Calculated properties

| compound | symmetry | theory | remark | ΔH_mix relative to Al4N2AsSb (Pmm2) and Ga4N2AsSb (Pmm2) [meV per atom] |
|---|---|---|---|---|
| AlGa3N2AsSb | Pmm2 | DFT-HSE06 | doubtful: the cell and its end members may not have kept one structure | 28.83 |
| GaAl3N2AsSb | Pmm2, orthorhombic | SCAN | doubtful: it includes the strain energy of another functional's geometry | -102.1 |